First-principles data

Be-Zr co-doped wurtzite GaN with 25% Be and 25% Zr on the cation sites, cell relaxed to zero stress, single Ga₂₄Be₁₂Zr₁₂N₄₈ SQS, all units switched together via the layered hexagonal phase | DFT-r2SCAN (remark: not checked against measurements) | energy barrier for polarization reversal 221.6 meV per formula unit | total energy change on polarization reversal with the dopant configuration frozen 17.7 meV per formula unit | Psp (half the switching charge along c) 107.5 μC/cm2
polar orthorhombic ZrO₂ (space group 29) with cation-site Er at 6.25% and compensating O vacancies on 1.56% of the O sublattice, ε = 0% (biaxial), (111) film, Zr₃₀Er₂O₆₃ SQS supercell, uniform P reversal along the tetragonal-mediated path | HSE06 on r2SCAN+rVV10 geometries (remark: not checked against measurements) | energy barrier for polarization reversal 31.8 meV per formula unit
polar orthorhombic (Pca21) Hf0.5Zr0.5O2 with Ba on 3.12% of the cation sites and compensating vacancies on 1.56% of the O sites, (001) film at -2% biaxial strain, one quasi-random Zr16Hf15BaO63 cell, uniform polarization reversal with oxygen crossing the cation planes, through Pbcm | DFT (LDA) (remark: not checked against measurements) | energy barrier for polarization reversal 123.4 meV per formula unit | total energy change on polarization reversal with the dopant configuration frozen 0.4 meV per formula unit | Psp (half the switching charge along c) 63.2 μC/cm2
polar orthorhombic (Pca21) Hf0.5Zr0.5O2 with La on 3.12% of the cation sites and F on 1.56% of the anion sites, stress-free, one quasi-random Zr16Hf15LaO63F cell, uniform polarization reversal with the polar and spacer layers swapping roles | DFT-r2SCAN (remark: not checked against measurements; another path to the same state is lower) | energy barrier for polarization reversal 64.0 meV per formula unit
ZrO₂:Sn (Pca2₁, Sn on 6.25% of cation sites), (111)-oriented film at -2% epitaxial strain, biaxial, one Zr₃₀Sn₂O₆₄ special quasirandom structure, uniform switching through the Pbcm phase, oxygen ions passing through the cation planes | DFT-r2SCAN (remark: not checked against measurements) | energy barrier for polarization reversal 124.8 meV per formula unit | total energy change on polarization reversal with the dopant configuration frozen -4.7 meV per formula unit | Psp (half the switching charge along c) 67.6 μC/cm2
wurtzite ZnO doped with 8.33% Cd on the cation sites, (0001) thin film, 0% epitaxial strain, one Zn₄₄Cd₄O₄₈ SQS supercell, lowest unconstrained path found for ferroelectric switching of 48 f.u. | DFT-r2SCAN (remark: not checked against measurements) | energy barrier for polarization reversal 59.2 meV per formula unit
polar orthorhombic (Pca21) HfO2 with C on 1.56% of the anion sites and compensating vacancies on 1.56% of the O sites, stress-free, Hf32CO62 cell, lowest unconstrained path found for polarization reversal in 32 formula units | DFT (LDA) (remark: not checked against measurements) | energy barrier for polarization reversal 41.3 meV per formula unit
polar orthorhombic HfO₂ (space group Pca2_1) with 6.25% of the cations replaced by La and 6.25% by V, σ = 0, Hf₂₈La₂V₂O₆₄ SQS (one configuration), homogeneous P reversal through P4_2/nmc | DFT-r2SCAN (remark: not checked against measurements; the tetragonal structure is distorted) | energy barrier for polarization reversal 14.0 meV per formula unit | total energy change on polarization reversal with the dopant configuration frozen -8.1 meV per formula unit | Psp (half the switching charge along c) 39.6 μC/cm2
wurtzite ZnO doped with 25% Be on the cation sites, (0001) thin film, in-plane biaxial strain -2%, one Zn₃₆Be₁₂O₄₈ quasirandom supercell, homogeneous ferroelectric switching along the path through the planar h-BN-like configuration | DFT-r2SCAN (remark: not checked against measurements) | energy barrier for polarization reversal 273.1 meV per formula unit | total energy change on polarization reversal with the dopant configuration frozen -2.4 meV per formula unit | Psp (half the switching charge along c) 99.0 μC/cm2
wurtzite Al0.75Sc0.25N with Ca on 4.17% of the cation sites and Si on 4.17% of the cation sites, stress-free, one quasi-random Al32Sc12Si2Ca2N48 cell, lowest unconstrained path found for polarization reversal in 48 formula units | DFT (LDA) (remark: not checked against measurements) | energy barrier for polarization reversal 74.1 meV per formula unit
polar orthorhombic Hf₀.₅Zr₀.₅O₂ (space group Pca2_1) with 12.5% of the cations replaced by La and 6.25% by W, σ = 0, Hf₁₃Zr₁₃La₄W₂O₆₄ SQS (one configuration), homogeneous P reversal through P4_2/nmc | HSE06 on r2SCAN+rVV10 geometries (remark: not checked against measurements) | energy barrier for polarization reversal 4.9 meV per formula unit
polar orthorhombic HfO₂ (space group Pca2_1) with 6.25% of the cations replaced by La and 6.25% by Ta, (001) thin film, -2% epitaxial strain, one Hf₂₈La₂Ta₂O₆₄ SQS supercell, lowest unconstrained path found for ferroelectric switching of 32 f.u. | r2SCAN+rVV10 (remark: not checked against measurements) | energy barrier for polarization reversal 33.5 meV per formula unit
wurtzite AlN:Zr with 6.25% cation-site substitution and 2.08% of cation sites vacant for charge compensation, (0001) thin film, in-plane biaxial strain +2%, one Al₄₄Zr₃N₄₈ quasirandom supercell, homogeneous ferroelectric switching along the path through the planar h-BN-like configuration | DFT-PBEsol (remark: not checked against measurements) | energy barrier for polarization reversal 168.7 meV per formula unit | total energy change on polarization reversal with the dopant configuration frozen 0.1 meV per formula unit | Psp (half the switching charge along c) 113.2 μC/cm2
wurtzite AlN with Zn on 12.5% of the cation sites and W on 4.17% of the cation sites, stress-free, one quasi-random Al40Zn6W2N48 cell, lowest unconstrained path found for polarization reversal in 48 formula units | DFT-PBEsol (remark: not checked against measurements) | energy barrier for polarization reversal 83.8 meV per formula unit
polar orthorhombic HfO₂ (space group 29) with cation-site Y at 6.25% and compensating O vacancies on 1.56% of the O sublattice, (001) thin film, -1% epitaxial strain, one Hf₃₀Y₂O₆₃ SQS supercell, lowest unconstrained path found for ferroelectric switching of 32 f.u. | DFT-PBEsol (remark: not checked against measurements; the path passes a structure below both polar states) | energy barrier for polarization reversal 30.2 meV per formula unit
Mg-Zr co-doped wurtzite AlN with 16.7% Mg and 16.7% Zr on the cation sites, (0001) thin film, in-plane biaxial strain 0%, one Al₃₂Mg₈Zr₈N₄₈ quasirandom supercell, homogeneous ferroelectric switching along the path through the planar h-BN-like configuration | DFT (LDA) (remark: not checked against measurements) | energy barrier for polarization reversal 218.5 meV per formula unit | total energy change on polarization reversal with the dopant configuration frozen -6.6 meV per formula unit | Psp (half the switching charge along c) 114.3 μC/cm2
polar orthorhombic (Pca21) HfO2 with Ti on 6.25% of the cation sites, (001) film at 0% biaxial strain, one quasi-random Hf30Ti2O64 cell, uniform polarization reversal with oxygen crossing the cation planes, through Pbcm | DFT (LDA) (remark: not checked against measurements) | energy barrier for polarization reversal 151.7 meV per formula unit | total energy change on polarization reversal with the dopant configuration frozen 0.1 meV per formula unit | Psp (half the switching charge along c) 67.5 μC/cm2
polar orthorhombic ZrO₂ (space group Pca2_1) with 6.25% of the cations replaced by Y and 6.25% by V, σ = 0, Zr₂₈Y₂V₂O₆₄ SQS (one configuration), homogeneous P reversal through P4_2/nmc | r2SCAN+rVV10 (remark: not checked against measurements; the path passes a structure below both polar states; probably an upper bound) | energy barrier for polarization reversal 5.7 meV per formula unit
polar orthorhombic HfO₂ (space group Pca2_1) with 6.25% of the cations replaced by Ba and 12.5% by Ta, no applied stress, Hf₂₆Ta₄Ba₂O₆₄ quasirandom supercell (one configuration), homogeneous reversal via polar-spacer layer interchange | DFT-PBEsol (remark: not checked against measurements) | energy barrier for polarization reversal 52.3 meV per formula unit | total energy change on polarization reversal with the dopant configuration frozen -6.0 meV per formula unit | Psp (half the switching charge along c) 49.2 μC/cm2
wurtzite Al0.75Sc0.25N with Ca on 4.17% of the cation sites and Hf on 4.17% of the cation sites, stress-free, one quasi-random Al32Sc12Hf2Ca2N48 cell, uniform polarization reversal through the layered hexagonal structure | DFT (LDA) (remark: not checked against measurements) | energy barrier for polarization reversal 64.5 meV per formula unit | total energy change on polarization reversal with the dopant configuration frozen 17.9 meV per formula unit | Psp (half the switching charge along c) 108.4 μC/cm2
polar orthorhombic HfO₂ (space group 29) with cation-site La at 6.25% and compensating O vacancies on 1.56% of the O sublattice, (111) thin film, 0% epitaxial strain, one Hf₃₀La₂O₆₃ SQS supercell, lowest unconstrained path found for ferroelectric switching of 32 f.u. | r2SCAN+rVV10 (remark: not checked against measurements; the saddle is unconfirmed) | energy barrier for polarization reversal 35.5 meV per formula unit
Ca-Hf co-doped wurtzite AlN with 8.33% Ca and 8.33% Hf on the cation sites, (0001) thin film, 0% epitaxial strain, one Al₄₀Ca₄Hf₄N₄₈ SQS supercell, lowest unconstrained path found for ferroelectric switching of 48 f.u. | HSE06 on r2SCAN+rVV10 geometries (remark: not checked against measurements) | energy barrier for polarization reversal 70.4 meV per formula unit
polar orthorhombic HfO₂ (space group 29) with cation-site Ba at 6.25% and compensating O vacancies on 3.12% of the O sublattice, (001) thin film, +2% epitaxial strain, one Hf₃₀Ba₂O₆₂ SQS supercell, lowest unconstrained path found for ferroelectric switching of 32 f.u. | DFT (LDA) (remark: not checked against measurements) | energy barrier for polarization reversal 35.0 meV per formula unit
polar orthorhombic Hf₀.₅Zr₀.₅O₂ (space group Pca2_1) with 3.12% of the cations replaced by Mg and 3.12% by W, σ = 0, Hf₁₅Zr₁₅MgWO₆₄ SQS (one configuration), homogeneous P reversal through P4_2/nmc | DFT-PBEsol (remark: not checked against measurements; the tetragonal structure is no minimum here, so the path may pass by others) | energy barrier for polarization reversal 51.7 meV per formula unit | total energy change on polarization reversal with the dopant configuration frozen 0.0 meV per formula unit | Psp (half the switching charge along c) 53.7 μC/cm2
Mg-Hf co-doped wurtzite AlN with 16.7% Mg and 16.7% Hf on the cation sites, (0001) thin film, in-plane biaxial strain +2%, one Al₃₂Mg₈Hf₈N₄₈ quasirandom supercell, homogeneous ferroelectric switching along the path through the planar h-BN-like configuration | DFT-r2SCAN (remark: not checked against measurements) | energy barrier for polarization reversal 144.9 meV per formula unit | total energy change on polarization reversal with the dopant configuration frozen -5.7 meV per formula unit | Psp (half the switching charge along c) 103.8 μC/cm2
polar orthorhombic ZrO₂ (space group 29) with cation-site La at 6.25% and compensating O vacancies on 1.56% of the O sublattice, (111) thin film, +1% epitaxial strain, one Zr₃₀La₂O₆₃ SQS supercell, lowest unconstrained path found for ferroelectric switching of 32 f.u. | HSE06 on r2SCAN+rVV10 geometries (remark: not checked against measurements) | energy barrier for polarization reversal 35.4 meV per formula unit
polar orthorhombic (Pca21) ZrO2, (101) film at +2% biaxial strain, uniform polarization reversal through the tetragonal structure | DFT-PBEsol (remark: not checked against measurements) | energy barrier for polarization reversal 26.1 meV per formula unit | Psp (half the switching charge along c) 48.3 μC/cm2
polar o-ZrO₂ co-doped with cation-site Sc (6.25%) and anion-site Cl (3.12%), zero stress, single Zr₃₀Sc₂O₆₂Cl₂ SQS, lowest-energy unconstrained switching path found, 32 f.u. reversed | DFT-PBEsol (remark: not checked against measurements) | energy barrier for polarization reversal 39.1 meV per formula unit
Li-Sc co-doped wurtzite ZnO with 4.17% Li and 4.17% Sc on the cation sites, zero stress, single Zn₄₄Li₂Sc₂O₄₈ SQS, lowest-energy unconstrained switching path found, 48 f.u. reversed | HSE06 on r2SCAN+rVV10 geometries (remark: not checked against measurements) | energy barrier for polarization reversal 50.4 meV per formula unit
wurtzite ZnO doped with 8.33% Ca on the cation sites, (0001) thin film, in-plane biaxial strain +1%, one Zn₄₄Ca₄O₄₈ quasirandom supercell, homogeneous ferroelectric switching along the path through the planar h-BN-like configuration | DFT-PBEsol (remark: not checked against measurements) | energy barrier for polarization reversal 173.9 meV per formula unit | total energy change on polarization reversal with the dopant configuration frozen 0.0 meV per formula unit | Psp (half the switching charge along c) 76.9 μC/cm2
ZrO₂:Ti (Pca2₁, Ti on 12.5% of cation sites), (001) thin film, 0% epitaxial strain, one Zr₂₈Ti₄O₆₄ SQS supercell, lowest unconstrained path found for ferroelectric switching of 32 f.u. | DFT-PBEsol (remark: not checked against measurements) | energy barrier for polarization reversal 19.4 meV per formula unit
wurtzite AlN with B on 12.5% of the cation sites and Gd on 12.5% of the cation sites, stress-free, one quasi-random Al36B6Gd6N48 cell, uniform polarization reversal through the layered hexagonal structure | DFT-PBEsol (remark: not checked against measurements) | energy barrier for polarization reversal 253.0 meV per formula unit | total energy change on polarization reversal with the dopant configuration frozen -17.4 meV per formula unit